Simulation summary

r2SCAN on r2SCAN+rVV10 geometries gives a free-standing (-111) film of 6 cation layers cut from monoclinic (P21/c) HfO2 (bare, doped with 1 Ba for Hf and 1 O vacancy per 44 Å² cell, dopants in the outermost cation layer) (remark: not checked against measurements) a solution energy (taking up rock-salt BaO and giving off monoclinic HfO2) of -1.126 eV per Ba and a ΔE_vac(doped) − ΔE_vac(undoped) with ΔE_vac taken as dopant-side face minus far face of -1.92 eV.